DFT results

When Tc on Ga's site in wurtzite GaN (P63mc) (charge +2, spin 1, about C3v symmetry, nucleus: Ga with 4 N at 1.94 to 1.96 Å, 5.53 Å from the atom with the most spin, mean of 3 alike) is calculated with r2SCAN on HSE06 geometries, the quadrupole coupling eQVzz/h of ⁶⁹Ga is 5.70 MHz and the net spin on the atom (in its Voronoi cell) is 0.000 electrons.